First-principles data

With r²SCAN, we obtain for trigonal CsTiO6I (P312) (under biaxial strain of -2% in the (0001) plane) a calculated minimum direct energy gap of 2.805 eV.